Calculated properties

LaNpO2Cl2 (P4mm) / r2SCAN+U / magnetisation 0.41 T
Mn3Br7Cl (P3m1) / r2SCAN+U+rVV10 / magnetisation 0.52 T / spin polarisation at Fermi level 100 %